monoclinic K6ICl5 (C2/m) by r2SCAN+rVV10 => electron effective mass 0.43 m₀
orthorhombic ScPdGa2 (Pnma) by r²SCAN => worst-axis resistivity scaling figure of merit ρ0 × λ 35.9 ×10⁻¹⁶ Ω m²
orthorhombic Pt2AuIn (Pmmm) by HSE => calculated energy gap 0.00 eV
monoclinic CaIrZnAl (C2/m) by r²SCAN => average net Bader charge per Ca atom 1.39 e, average net Bader charge per Ir atom -2.80 e, average net Bader charge per Zn atom -0.04 e, average net Bader charge per Al atom 1.45 e